{"compound": "boron ingress at the stepped (211) face of rhodium", "system": "boron at 1.4 atoms per nm², moving from its lowest energy minimum at depths up to 2.15 Å to its lowest at depths of 2.15 to 4.3 Å", "method": "rev-vdW-DF2 + harmonic transition-state theory", "remark": "not checked against measurements", "log₁₀[k(200 °C)/s⁻¹]": -10.9, "log₁₀[k(300 °C)/s⁻¹]": -6.7, "log₁₀[k(400 °C)/s⁻¹]": -3.8}